Computed values

## Br₆K₂Th [P2₁/c]
r2SCAN+rVV10 results
field gradient Vzz (K): -0.57 ×10²¹ V/m²
field gradient's asymmetry (K): 0.26
quadrupole coupling size (K): 0.834 MHz
highest NQR line (K): 0.421 MHz
field gradient Vzz (Th): 4.83 ×10²¹ V/m²
field gradient's asymmetry (Th): 0.55

## Ag<sub>2</sub>AlAsS<sub>4</sub> [P1]
r2SCAN results
field gradient Vzz (Al): -2.56 ×10²¹ V/m²
field gradient's asymmetry (Al): 0.37
quadrupole coupling size (Al): 9.08 MHz
highest NQR line (Al): 2.65 MHz
field gradient Vzz (As): -13.7 ×10²¹ V/m²
field gradient's asymmetry (As): 0.18